DFT results

Calculations on a sheet of 2H-WSSe (space group P63mc) (3 layers) with r2SCAN+rVV10 yield a cleavage energy of 0.4 J/m^2.